[evGW0@r2SCAN] Sr2Ge3S8 (space group C2/m, monoclinic): theoretical VBM–CBM gap = 1.83 eV